DFT results

r²SCAN run on Mg3Nb2O8 (Cmce, No. 64), neutral Mg-site vacancy, 8e site (0.25, 0.13, 0.25), under Mg-rich conditions finished: ΔEf = 9.80 eV